DFT results

| Compound | Space group | Case | Theory | Result |
|---|---|---|---|---|
| Y2Al5N7 | R-3m | fixed Y2Sc5N7 cell | DFT-LDA | directional harmonic mean hole mass ⟨1/m_h*⟩⁻¹ 0.386 m₀ |
| NaLiTa2O6 | R3 | -1% (10-10) biaxial strain | DFT (PBE) | atomic volume 11.5 A^3/atom |